| compound | case | theory | remark | result |
|---|---|---|---|---|
| Cl elimination from adsorbed SiHCl$_3$ to adsorbed SiHCl$_2$ on Si-terminated PtSi(011) (lattice axes b < a < c) carrying 15.8 preadsorbed Si/nm² | slab cell with a surface area of 1.58 nm² | optB88-vdW//rev-vdW-DF2 | the same calculation in rev-vdW-DF2 missed its lab check on clean surfaces' barriers; the surface itself rearranges; the layer rearranges into a lower form than its reference; the layer rearranges into a higher form than its reference, and a lower one may exist; the search may have missed a lower arrangement of the layer; the saddle is mainly another motion than the bond's breaking | reverse activation barrier from the separately adsorbed products 1.79 eV |
| SiH$_3$CH$_3$* dissociating to CH$_3$* + SiH$_3$* on Ni/Si-terminated NiSi(111) carrying 0.6 preadsorbed iPr-dad per square nanometre | 1.54 nm² cell, iPr-dad: 1,4-diisopropyl-1,4-diazabutadiene | r²SCAN+rVV10//rev-vdW-DF2 | the same calculation in rev-vdW-DF2 missed its lab check on clean surfaces' barriers; a lower path, on which other bonds change too, may exist | reverse activation barrier from the separately adsorbed products 3.14 eV; energy of the transition state relative to the gas-phase reactant 1.34 eV |
| surface reaction CH$_4$* → CH$_3$* + H* on CoAl (110), Al/Co-terminated, carrying 7.7 CH$_3$ per nm² beforehand | slab cell with a surface area of 0.91 nm² | rev-vdW-DF2 | this method missed its lab check on clean surfaces' barriers; the program warned about an electronic state; the barrier may be too high, as the path starts above the reactants' lowest state | reverse activation barrier from the separately adsorbed products 0.52 eV |
| the reaction SiH2SiH2* → 2 SiH2* on Ni-terminated δ-Ni2Si(100) (axes b < a < c) precovered with 13.4 Si per nm² | 1.05 nm² cell | RPBE//rev-vdW-DF2 | the barrier may be too high, as the path starts above the reactants' lowest state; the saddle has no imaginary mode on a rigid slab | reverse activation barrier from the separately adsorbed products 1.10 eV; energy of the transition state less that on the clean surface, both relative to the gas 1.81 eV |
| H$_2$O$_2$(ads) → OOH(ads) + H(ads) on MeCp-covered Rh(111) (1.9 MeCp/nm²) | slab cell with a surface area of 1.57 nm² | optB88-vdW//rev-vdW-DF2 | the same calculation in rev-vdW-DF2 missed its lab check on clean surfaces' barriers; an adsorbed state may be short-lived | reverse activation barrier from the separately adsorbed products 0.84 eV |
| the reaction CH3* → CH2* + H* on Si-terminated CoSi2(111) precovered with 5.4 CH3 per nm² | 1.12 nm² cell | rev-vdW-DF2 | this method missed its lab check on clean surfaces' barriers; the surface itself rearranges; counts from the reactant's rearranged layer | reverse activation barrier from the separately adsorbed products 0.55 eV; energy of the transition state less that on the clean surface, both relative to the gas 0.04 eV |
| Si$_2$H$_6$* → SiH$_3$SiH$_2$* + H* on F-precovered, Si-terminated tetragonal MoSi$_2$(112) (16.9 F/nm²) | slab cell with a surface area of 1.24 nm² | RPBE//rev-vdW-DF2 | the surface itself rearranges; the layer rearranges into a higher form than its reference, and a lower one may exist; the layer has a lower arrangement that the search missed; may include a further rebuilding of the surface | reverse activation barrier from the separately adsorbed products 0.68 eV |
| the reaction SiHCl3* → SiHCl2* + Cl* on Si-terminated tetragonal WSi2(112) precovered with 14.5 Si per nm² | 1.24 nm² cell | r²SCAN+rVV10//rev-vdW-DF2 | the same calculation in rev-vdW-DF2 missed its lab check on clean surfaces' barriers; the surface itself rearranges; an adsorbed state may be short-lived; the search may have missed a lower arrangement of the layer; the saddle is mainly another motion than the bond's breaking | reverse activation barrier from the separately adsorbed products 1.93 eV |
| Al(CH$_3$)$_3$* → Al(CH$_3$)$_2$* + CH$_3$* on θ-CuAl$_2$(001) (Al-terminated) with 2.2 dmap/nm² preadsorbed | 1.83 nm² cell, dmap: 1-dimethylamino-2-propoxide | RPBE//rev-vdW-DF2 | the surface itself rearranges; the layer rearranges into a higher form than its reference, and a lower one may exist; getting through the layer probably has a higher barrier | reverse activation barrier from the separately adsorbed products 0.20 eV |
| SiH$_2$I$_2$* → SiH$_2$I* + I* on Co/Si-terminated CoSi(100) with 0.6 iPr-dad per nm² | 1.56 nm² cell, iPr-dad: 1,4-diisopropyl-1,4-diazabutadiene | RPBE//rev-vdW-DF2 | - | reverse activation barrier from the separately adsorbed products 0.76 eV; energy of the transition state relative to the gas-phase reactant -0.90 eV |
| H loss from SiH$_4$* to give SiH$_3$* and H* on the Si-terminated (110) facet of Mo$_3$Si already carrying 6.7 I adatoms per nm² | slab cell with a surface area of 1.35 nm² | optB88-vdW//rev-vdW-DF2 | the same calculation in rev-vdW-DF2 missed its lab check on clean surfaces' barriers; the layer rearranges into a higher form than its reference, and a lower one may exist | reverse activation barrier from the separately adsorbed products 0.57 eV; energy of the transition state relative to the gas-phase reactant 0.81 eV |
| reaction CH$_3$CH$_2$OH* → CH$_2$CH$_2$OH* + H* on Ru(0001) precovered with 1.3 DMBD per nm² | 1.59 nm² cell, dmbd: 2,3-dimethylbutadiene | RPBE//rev-vdW-DF2 | - | reverse activation barrier from the separately adsorbed products 0.77 eV |